DFT results

r²SCAN run on Hf1 K2 O6 Ru1 (space group Fm-3m, cubic) finished: volume per atom = 12.7 Å^3/atom
PET-MAD-S 1.6+D3(BJ) (machine-learned potential) run on Br2 Ga1 I1 (space group P-1, triclinic), at p = 6 GPa finished: volume per atom = 27.0 Å^3/atom